Calculated properties

[r²SCAN] hcp Ru(0001) / about 10 Å of melt-quenched Ta / hcp Ru(0001) junction, mean over 3 small models, layers listed bottom up, close-packed rows aligned (remark: this method missed its lab check; a learned potential made the glass; it has moments that may be an artifact): lowest unrelaxed work of separation among the cuts = 5.08 J/m2
[r2SCAN-D4//ωB97X-D3(BJ)] gas-phase dissociation Rh(acac)(chd) → Rh(chd) + acac, acac: acetylacetonato, chd: 1,3-cyclohexadiene (remark: not checked against measurements): bond cleavage energy at 0 K = 4.70 eV
[scalar-relativistic LDA] an isolated pair of neutral He and N atoms, lowest electronic state found, relative to the separate atoms (remark: not checked against measurements): interaction potential at an internuclear distance of 1.2 Å = 2.746 eV, interaction potential at an internuclear distance of 1.3 Å = 2.653 eV, interaction potential at an internuclear distance of 1.4 Å = 1.896 eV, interaction potential at an internuclear distance of 1.5 Å = 1.289 eV, interaction potential at an internuclear distance of 1.6 Å = 0.862 eV, interaction potential at an internuclear distance of 1.8 Å = 0.362 eV
[transition-state theory on r2SCAN+rVV10] β-Si3N4(0001) substrate with reactive-site densities of 6.0 NH2/nm² and 6.0 NH/nm², reaction N-Hf(C5H5)(NMe2)2* + NH3 → N-Hf(C5H5)(NH2)(NMe2)* + HNMe2 (co-reactant's ligand exchange; following N-H* + HfCp(NMe2)3 → N-Hf(C5H5)(NMe2)2* + HNMe2; the grafted Hf is bonded to one NH of the surface), 1.50 nm² surface cell (remark: this method missed its lab check on barriers): base-10 logarithm of the rate constant (s⁻¹) at 300 °C, with the adsorbed state as the initial state = 6.0, base-10 logarithm of the rate constant (s⁻¹) at 400 °C, with the adsorbed state as the initial state = 6.8